Calculations on MoNbS<sub>4</sub> (P-6m2, No. 187) (biaxially strained by +4.5% in the (0001) plane) with PBE+D3(BJ) yield a cell parameter a of 3.371 angstrom, a c-axis length of 11.83 angstrom, a crystal density of 4.522 g cm⁻³, an average nearest-neighbor distance of 2.469 angstrom, a smallest first-neighbour distance of sulfur of 2.454 angstrom and a maximum distance from S to its first-shell neighbors of 2.484 angstrom.
Calculations on DyFeNi₄ (P6̄m2, hexagonal) with PET-OMat-S (machine-learned potential) yield a formation energy from the elements of -0.3 eV atom⁻¹.
Calculations on CoFe (Pm-3m, No. 221) (cell parameters taken from BeCo) with GGA-PBE yield a computed bandgap energy of 0.0 eV. As measured, unstrained CoFe (phase not stated) has a band gap of 0 eV (metallic, no gap).
With GGA-PBE, we obtain for TiMo3Co8 (P-4m2) (remark: doubtful: it includes the strain energy of another functional's geometry) a formation energy from the elements of 0.0 eV atom⁻¹.
Calculations on In<sub>2</sub>ScYN<sub>4</sub> (P2/m, No. 10) with MACE-MPA-0 (machine-learned potential) (remark: without LO-TO splitting) yield a highest optical phonon frequency at Γ of 512 cm⁻¹.
With GGA-PBEsol, we obtain for CSi<sub>9</sub> (R3m, No. 160) a crystal density of 2.430 g cm⁻³, an average nearest-neighbor distance of 2.214 angstrom, a cell parameter a of 3.701 angstrom, a c-axis length of 45.77 angstrom and a C-site bond length averaged over the 4 nearest neighbours of 2.130 angstrom.
With HSE06@PBE, we obtain for CsAlSiO4 (P63) a computed lowest direct bandgap of 6.388 eV.
Calculations on CoPtFe<sub>2</sub> (I4/mmm, No. 139) with GGA-PBEsol yield a crystal density of 12.51 g cm⁻³, an average nearest-neighbor distance of 2.577 angstrom, a cell parameter a of 3.654 angstrom, a c-axis length of 7.270 angstrom and a Co-site bond length averaged over the 12 nearest neighbours of 2.579 angstrom.
With HSE06@PBE, we obtain for Ge5SiN8 (I-4) a computed lowest direct bandgap of 3.493 eV.
Calculations on FeAu<sub>3</sub> (C2/m, No. 12) with SevenNet-0 (machine-learned potential) (remark: doubtful: it relaxed to a cell whose proportions differ from the given one's by over 8%) yield an average volume per atom of 17 A^3/atom.
Calculations on NbWO<sub>4</sub> (Cmmm, No. 65) with GGA-PBE yield an electronic DOS in a window of about ±0.2 eV centered on the Fermi energy of 0.477 states/eV per atom.
Calculations on BaCaTi₂O₆ (P4/mmm) with optB88-vdW (remark: doubtful) yield a directional harmonic mean hole mass ⟨1/m<sub>h</sub>*⟩⁻¹ of 1.166 mₑ.
Calculations on AgSrSF (P4/nmm, No. 129) (-3.6% uniaxial deformation along [001]) with PET-OMAD-S (machine-learned potential) yield an average volume per atom of 18 A^3/atom.
With GGA-PBE, we obtain for Mo<sub>3</sub>Ru<sub>4</sub> (R-3m, No. 166) (remark: doubtful: it includes the strain energy of another functional's geometry) a formation energy from the elements of 0.2 eV atom⁻¹.
With SevenNet-0+D3(BJ) (machine-learned potential), we obtain for γ-InSe (R3m) (-2% uniaxial strain along [0001]) a total energy per atom referenced to zero strain of 1.038 meV atom⁻¹ and a uniaxial stress (+ tensile, − compressive) of -0.684 GPa.
With GGA-PBEsol, we obtain for TiCsICl<sub>2</sub> (P4/mmm, No. 123) (under uniaxial strain of -2.25% in the [100] direction, other dimensions fixed) a net magnetization of 0.4 μB/atom.
With MACE-MPA-0+D3(BJ) (machine-learned potential), we obtain for Mg2ZnSTe2 (P3m1) (remark: without LO-TO splitting) a highest optical phonon frequency at Γ of 357 cm⁻¹.
Calculations on HfPdGe (P4/nmm) with r²SCAN yield an average volume per atom of 18 A^3/atom.
Calculations on GaInAsSb (P3m1, No. 156) with LDA+SOC yield an electronic DOS in a window of about ±0.2 eV centered on the Fermi energy of 0.114 states/eV per atom.
Calculations on Cu<sub>5</sub>Ca (P6/mmm, No. 191) with GGA-PBE yield a formation energy from the elements of -0.1 eV atom⁻¹.
With HSE06@PBE, we obtain for Pb2HfZrO6 (P4/mmm) a computed bandgap energy of 3.5 eV.
Calculations on α-AlLiO<sub>2</sub> (R-3m, No. 166) (biaxially strained by -1% in the (0001) plane) with SevenNet-0 (machine-learned potential) yield a lowest zone-center optical phonon frequency (negative if imaginary) of 235.0 cm⁻¹.
Calculations on Ge3Pb2C3 (P3m1) with PET-OMat-S (machine-learned potential) (remark: without LO-TO splitting) yield a highest optical phonon frequency at Γ of 813 cm⁻¹.
With GGA-PBEsol, we obtain for MoW<sub>7</sub> (P-4m2, No. 115) (+1.5% uniaxial deformation along [110]) an electronic DOS in a window of about ±0.2 eV centered on the Fermi energy of 0.341 states/eV per atom, a total energy per atom referenced to zero strain of 3.280 meV atom⁻¹ and a uniaxial stress (+ tensile, − compressive) of 4.417 GPa.